Computed values

| Crystal | Functional | Remark | Gate dielectric density [g/cm3] | Optical dielectric constant of the insulator |
|---|---|---|---|---|
| BaO/GaN stack | r2SCAN meta-GGA | a learned potential made the glass | 5.06 | 3.62 |
| AlErO3/GaN stack | r2SCAN meta-GGA | a learned potential made the glass | 6.21 | 3.23 |
| amorphous Ti0.7Si0.3O2 on GaN | r2SCAN meta-GGA | a learned potential made the glass | 2.67 | 3.34 |
| amorphous Si1O1.71N0.19 on GaN | r2SCAN meta-GGA | a learned potential made the glass | 2.29 | 2.27 |
| Ba2Ta2O7/GaN stack | r2SCAN meta-GGA | a learned potential made the glass | 6.06 | 3.25 |
| Hf0.7Ta0.3O1.31N0.56/GaN stack | r2SCAN meta-GGA | a learned potential made the glass | 9.31 | 5.29 |
| Y0.9Si0.1O1.55/GaN stack | r2SCAN meta-GGA | a learned potential made the glass | 4.81 | 3.65 |
| Ta2Zr2O9/GaN stack | r2SCAN meta-GGA | a learned potential made the glass | 6.25 | 4.12 |